Simulation summary

GGA-PBEsol predicts that the neutral point defect Li_{i} in defect chalcopyrite CdIn2Te4 (35-atom simulation cell, with respect to the elemental phases) (remark: doubtful) has a formation energy of -0.82 eV.
GGA-PBEsol predicts that nickeline (AsNi) has a density of states within about 0.4 eV of the Fermi level of 0.611 states/eV per atom.